Computed values

CsNa<sub>3</sub>La<sub>2</sub>Ru<sub>2</sub>O<sub>12</sub> [P-4m2] by DFT (r2SCAN) (remark: doubtful: the cell and its end members may not have kept one structure) → energy of mixing from Cs2LaRuO6 and Na2LaRuO6 in the Fm-3m structure 0.814 meV/atom